Measurements on LaAlO3 (R-3c) find a formation enthalpy of -3588 kJ/mol for La2Al2O6 (298 K). Calculations on rhombohedral lanthanum aluminate with PBEsol yield a formation energy from the elements of -3.5 eV atom⁻¹.
Calculations on the (11-20) surface of GeSnPCl in R3m (7.8 Å film) with PBEsol yield a calculated band gap of 0.4 eV.